Computed values

- CsAg2I3 in P21, no. 4: r2SCAN formation energy from the elements -0.79 eV per atom
- ScAl2BO6 in Pnma, (121) surface: r2SCAN surface energy 1.56 J/m2